Calculated properties

[r²SCAN] Ag2Au6Si (P-62m): electrons per atom (filled shells, Ag 4d) = 9.9, band centre from the Fermi level (filled shells, Ag 4d) = -4.62 eV, electrons per atom (filled shells, Au 5d) = 9.7, band centre from the Fermi level (filled shells, Au 5d) = -4.49 eV, electrons per atom (filled shells, Si 3p) = 3.0, band centre from the Fermi level (filled shells, Si 3p) = -4.75 eV
[r²SCAN] ZrTi2In4 (I4/mmm): mean spins with what they induce (Ti) = 0.70 μB